Computed values

r²SCAN on r²SCAN+rVV10 geometries gives a C atom (in C2H6AlO; bonded to 2 H, C and Al) of the adsorbed product of the step O-AlEt2* + H2O → O-AlEt(OH)* + C2H6 (earlier: AlEt3 monomer binds at O-H and loses Et as C2H6) on α-cristobalite SiO$_2$(101) surface with 4.9 single silanol groups per nm² (coverage 0.61 per nm²) (remark: the product may have lower forms) a C Bader charge (ground state) of -0.68 e, a final-state Bader charge of C, including the core-hole charge of -1.32 e and a ΔN$_{Bader}$ of the adsorbate (core-hole state minus ground state, overestimates charge transfer) of 0.09.